First-principles data

methylated amorphous SiO2 (a model of SiOCH), with 2.8 Si-CH3 and 1.4 OH per nm², reaction O-H* + Ru(C6H6)(chd) → O-Ru(chd)(C6H6·H)* (Ru(C6H6)(chd) = (benzene)(1,3-cyclohexadiene)ruthenium), 1.45 nm² cell / r²SCAN+rVV10 (remark: one patch of a glass that a learned potential made; the slab may have a lower form) / dTS(H–C) of the bond formed in the reaction 1.37 Å / dTS(Ru–O) of the bond formed in the reaction 2.17 Å / dTS(O–H) of the bond cleaved in the reaction 1.26 Å / lower bound on the imaginary frequency along the reaction coordinate at the transition state 1163 1/cm